Computed values

crystal	system	functional	remark	E_B(O 1s) − ⟨E_B(O 1s, defect-free film)⟩ [eV]
low-density amorphous InGaZnO₄ (5.53 g/cm³)	O atom (neighbours Ga at 1.81 Å (which has 5 O), Zn at 1.93 Å (4 O), Zn at 1.96 Å (4 O); 3.48 Å from the defect) at an O vacancy holding one H (charge +1; as H on metal; the missing O was bonded to 1 Ga and 3 Zn; nearest metals Ga at 1.9 Å, Zn at 2.1 Å, Zn at 2.7 Å, Zn at 3.3 Å and Zn at 3.4 Å)	r2SCAN ΔSCF	not checked against measurements; a learned potential made the glass; without the cell's charged background, about 0.2 eV higher per unit of positive charge	-0.81